PBEsol ΔSCF on r²SCAN geometries gives a Ti atom (bonded to 5 N at 2.05 to 2.15 Å and 1 O at 2.16 Å; bonded to the added O; in the electrode's outer plane) at interstitial O (2.1 Å into the monoclinic HfO2(010) from the electrode's outer plane) in a stack of metal-insulator-metal stack of monoclinic (010) HfO2 with (001) TiN electrodes (remark: atoms' shifts narrowly missed their lab check; one small model of the interface; the stack has a lower, rebuilt form; includes a wider rearrangement of the stack; atoms move off their sites) a ΔBE (Ti 2p, same atom, with defect minus without) of -0.02 eV, a Ti 2p ΔBE, initial-state part (with defect minus without, same atom) of -0.03 eV and a final-state (screening) contribution to the Ti 2p binding energy shift relative to the same atom in the defect-free structure of 0.01 eV. r²SCAN ΔSCF predicts that the H_{i}–N_{O} center in anatase TiO2 (I41/amd, #141) (charge 0, atom: Ti with 5 O at 1.89 to 2.01 Å, 1 N at 2.00 Å and 1 H at 2.38 Å, 2.0 Å from the defect) (remark: such values missed their lab check, which had only other elements) has a Ti 2p core-electron binding energy shift (ΔCEBE) relative to the pristine lattice of -0.32 eV, a Ti 2p initial-state CLS vs. defect-free bulk of -0.26 eV and a final-state contribution to the Ti 2p core-level shift relative to the perfect crystal of -0.06 eV.